Be3CdTe4 in P-43m; DFT (r2SCAN) (remark: without LO-TO splitting); top zone-centre optical mode 469 cm⁻¹
TaNb5V4 in Amm2; PET-MAD-S 1.6 (machine-learned potential); G_Hill 20.54 GPa; E_VRH 58.72 GPa; maximum zone-centre phonon frequency ω_max of the modelled cell 225.7 cm⁻¹; alloy formation enthalpy from the I4/mmm parent compounds Ta3V2 and Nb3V2 1.499 meV per atom; νH 0.429; longitudinal sound velocity vl (polycrystalline) 4.394 km s⁻¹
Pb3Mg3Se5Te in P3m1, trigonal; DFT (r2SCAN); hole effective mass mh* harmonically averaged over directions 0.977 m_e
CuAsS in P-3m1, -2.4% biaxial strain in the (10-10) plane, other dimensions held; DFT (r2SCAN); lowest Γ-point phonon frequency excluding acoustic modes (imaginary reported as negative) 53.14 cm⁻¹
AlSc2Y2N5 in R3m, rhombohedral; DFT (r2SCAN); E_f -1.81 eV/atom
In3BP3Sb in P3m1, trigonal; N12; E_f 0.26 eV/atom
AlGaTe2 in P-6m2, hexagonal; DFT (LDA); theoretical smallest valence-to-conduction band gap at the same k-point 0.887 eV
Sc2GeTe in P63/mmc, +2.4% uniaxial strain along [11-20]; MACE-MPA-0 (machine-learned potential); E_strained − E_unstrained 3.728 meV per atom; uniaxial stress (tension positive) 2.121 GPa
PtRh2Ru in I-4m2, tetragonal, +1.5% strain applied along the [001] axis; DFT (r2SCAN); DOS near EF (about ±0.2 eV) 1.167 states/eV per atom; average vF 4.628 10⁵ m/s; E_strained − E_unstrained 3.071 meV per atom; uniaxial stress (tension positive) 4.832 GPa
HfNb2N in P4/nmm; HSE12s; theoretical E_gap 0.00 eV
KTaO3 in Pm-3m, +2.4% uniaxial strain along [001]; DFT (LDA); average electronic part of the relative permittivity 5.544; n∞ (orientational average) 2.355; signed birefringence (nε − nω) 0.021; vs measured: unstrained KTaO3 (Pm-3m): electronic permittivity = 4.592; unstrained KTaO3 (cubic perovskite, Pm-3m): refractive index = 2.24 (at 633 nm, 298 K)
Ge3Pb3C2 in R3m; DFT-PBEsol; lowest Γ-point phonon frequency excluding acoustic modes (imaginary reported as negative) 19.52 cm⁻¹